Computed values

| Compound | Symmetry | System | Method | Result |
|---|---|---|---|---|
| NiPtAl2 | P4/mmm, #123 | - | RPA@r²SCAN | ΔEf -0.8 eV/atom |
| CsLaHgBr6 | P312, #149 | under 1 GPa | PBEsol | ε∞ (isotropic average) 3.642; zero-frequency electronic refractive index (directional average) 1.908; refractive index difference ne − no -0.116 |